| Compound | Symmetry | Case | Method | Result |
|---|---|---|---|---|
| VAgK2Cl6 | P-3m1 | (10-10)-oriented surface, film 17.8 angstroms in thickness | HSE06 | net magnetization 0.20 Bohr magnetons per atom |
| NiCoFeB3 | Cm | neutral vacancy on the nickel sublattice (site 1 of 2), 36-site supercell, all Δμ = 0 relative to the elemental phases | SevenNet-l3i5 (machine-learned potential) | E_f 0.95 eV |